Q: What does r²SCAN give for the (101) surface of V4MoIr5 (P4/mmm) (5.4 Å film)?
A: The surface energy σ is 3.0 J m⁻².

Q: What does SevenNet-l3i5 (machine-learned potential) give for a (010)-oriented surface of MgZn<sub>3</sub>O<sub>4</sub> (Cmcm) (7.8-Å-thick slab)?
A: The surface energy σ is 2.4 J m⁻².

Task: estimate the r²SCAN result for the (11-20) surface of CaHgBr2 (R-3m) (14.5 Å film).
Answer: surface energy σ 0.3 J m⁻²

Task: estimate the r²SCAN result for a (100)-oriented surface of Ca<sub>3</sub>Pt<sub>2</sub>Au (Cmmm) (4.9-Å-thick slab).
Answer: surface energy σ 0.7 J m⁻²

Q: What does PBEsol give for a (100)-oriented surface of Li<sub>2</sub>AgAsS<sub>4</sub> (I-42m) (13.9-Å-thick slab)?
A: The surface energy σ is 0.5 J m⁻².

Task: estimate the r²SCAN result for a (11-20)-oriented surface of Au<sub>3</sub>Ag<sub>2</sub>In (P-6m2) (5.9-Å-thick slab) (remark: doubtful: the cells may differ in a second way, such as a distortion that only some of them made, so their differences needn't come from the stated change).
Answer: surface energy σ 0.7 J m⁻²

Q: What does r²SCAN give for the (110) surface of BaIrIn2 (Cmcm) (8.2 Å film)?
A: The surface energy σ is 0.9 J m⁻².

Q: What does MS-B86bl give for the (11-20) surface of Y2PTe (P63/mmc) (10.1 Å film) (remark: doubtful: it includes the strain energy of another functional's geometry)?
A: The surface energy σ is 1.0 J m⁻².

Q: What does r²SCAN give for a (11-20)-oriented surface of BaIrPtO<sub>6</sub> (P312) (10.6-Å-thick slab)?
A: The surface energy σ is 1.1 J m⁻².

Q: What does MACE-MPA-0 (machine-learned potential) give for a (10-10)-oriented surface of MgSn<sub>5</sub> (P-62m) (9.8-Å-thick slab)?
A: The surface energy σ is 0.3 J m⁻².

Task: estimate the r²SCAN result for a (010)-oriented surface of BaI<sub>2</sub>O<sub>6</sub> (C2/c) (7.9-Å-thick slab).
Answer: surface energy σ 0.4 J m⁻²

Q: What does PET-OMat-S (machine-learned potential) give for the (110) surface of RuFeIrSi (F-43m) (4.2 Å film)?
A: The surface energy σ is 1.8 J m⁻².